DFT results

r2SCAN+rVV10 predicts that a single iridium adatom on iridium (111) with zirconium on a quarter of the top-layer lattice sites (remark: functionals disagree on its spin; the added element's arrangement is assumed) has a nearest-neighbor Ir distance at the saddle point of the minimum-barrier hop of 2.40 Å, an adatom z coordinate at the saddle point of the easiest hop, with the clean surface's topmost atom at z = 0 of 1.74 Å, a q_Bader at the saddle point of the easiest hop of -0.46 e and a Hirshfeld spin moment (absolute value) of the diffusing adatom at the top of the lowest hopping barrier of 0.74 μB.